Calculations on N2H4(ads) → NH2NH(ads) + H(ads) on MeCp-covered Rh(211) (1.7 MeCp/nm²) (1.78 nm² cell) with harmonic transition-state theory on rev-vdW-DF2 (remark: this method missed its lab check on clean surfaces' barriers; the layer has a lower arrangement that the search missed) yield a lg(k_fwd/s⁻¹) at 200 °C of 8.2, a lg(k_fwd/s⁻¹) at 300 °C of 9.1, a lg(k_fwd/s⁻¹) at 400 °C of 9.7 and a log10 of the reverse rate constant in s⁻¹ at 300 °C, per site at unit coverages of 3.6. With harmonic transition-state theory on rev-vdW-DF2, we obtain for the reaction CH3CH2OH* → CH3CH2O* + H* on Ru(0001) precovered with 3.1 Me-amd per nm² (1.59 nm² cell, Me-amd: N,N'-dimethylacetamidinate) (remark: this method missed its lab check on clean surfaces' barriers) a lg(k_fwd/s⁻¹) at 200 °C of 6.2, a lg(k_fwd/s⁻¹) at 300 °C of 7.2, a lg(k_fwd/s⁻¹) at 400 °C of 7.9 and a log10 of the reverse rate constant in s⁻¹ at 300 °C, per site at unit coverages of 5.7. Calculations on the reaction NiCp2* → Ni(Cp)* + (Cp)* on Ni/Si-terminated NiSi(111) precovered with 2.6 H per nm² (1.54 nm² cell) with harmonic transition-state theory on RPBE//rev-vdW-DF2 (remark: DFT didn't follow the whole path; may be too fast, as any rise to the separated fragments isn't counted) yield a lg(k_fwd/s⁻¹) at 200 °C of -2.3, a lg(k_fwd/s⁻¹) at 300 °C of 0.5 and a lg(k_fwd/s⁻¹) at 400 °C of 2.5. Calculations on N2H4* → NH2NH* + H* on Ir(111) with 2.5 nm⁻² of preadsorbed N,N'-dimethylacetamidinate (1.61 nm² cell, Me-amd: N,N'-dimethylacetamidinate) with harmonic transition-state theory on rev-vdW-DF2 (remark: this method missed its lab check on clean surfaces' barriers) yield a lg(k_fwd/s⁻¹) at 200 °C of 6.7, a lg(k_fwd/s⁻¹) at 300 °C of 7.7, a lg(k_fwd/s⁻¹) at 400 °C of 8.4 and a log10 of the reverse rate constant in s⁻¹ at 300 °C, per site at unit coverages of 5.7. Calculations on the reaction MoHCp(CO)3* → MoH(CO)3* + (Cp)* on Mo(110) precovered with 9.1 NH per nm² (1.75 nm² cell) with harmonic transition-state theory on rev-vdW-DF2 (remark: this method missed its lab check on clean surfaces' barriers; an adsorbed state may be short-lived; it may split as it lands; the layer has a lower arrangement that the search missed; the barrier may be far too high, as the path may not begin at the reactant's lowest pose; only an estimate, as no saddle converged; may be too fast, as any rise to the separated fragments isn't counted) yield a lg(k_fwd/s⁻¹) at 200 °C of -17.6, a lg(k_fwd/s⁻¹) at 300 °C of -11.9 and a lg(k_fwd/s⁻¹) at 400 °C of -7.9. Calculations on the reaction Co(cyclo[CCHCHCHCH])* → Co* + cyclo[CCHCHCHCH]* on Co/Si-terminated CoSi2(110) with harmonic transition-state theory on RPBE//rev-vdW-DF2 (remark: the saddle has no imaginary mode on a rigid slab) yield a lg(k_fwd/s⁻¹) at 200 °C of 8.5, a lg(k_fwd/s⁻¹) at 300 °C of 9.2, a lg(k_fwd/s⁻¹) at 400 °C of 9.8 and a log10 of the reverse rate constant in s⁻¹ at 300 °C, per site at unit coverages of 6.8. With harmonic transition-state theory on RPBE//rev-vdW-DF2, we obtain for the reaction Al(iPr-amd)Cl2* → Al(iPr-amd)Cl* + Cl* on Al-terminated NiAl(100) (iPr-amd: N,N'-diisopropylacetamidinate) a lg(k_fwd/s⁻¹) at 200 °C of 9.8, a lg(k_fwd/s⁻¹) at 300 °C of 10.4, a lg(k_fwd/s⁻¹) at 400 °C of 10.8, a log10 of the reverse rate constant in s⁻¹ at 300 °C, per site at unit coverages of 5.4 and a log₁₀ of the surface reaction probability per collision from the gas phase at 300 °C of -9.6. Calculations on the reaction Mo((CH3)3CN)2(N(CH3)2)* → Mo((CH3)3CN)2* + N(CH3)2* on Mo/Si-terminated tetragonal MoSi2(110) with harmonic transition-state theory on rev-vdW-DF2 (remark: this method missed its lab check on barriers) yield a lg(k_fwd/s⁻¹) at 200 °C of 9.3, a lg(k_fwd/s⁻¹) at 300 °C of 10.0, a lg(k_fwd/s⁻¹) at 400 °C of 10.6 and a log10 of the reverse rate constant in s⁻¹ at 300 °C, per site at unit coverages of 6.7.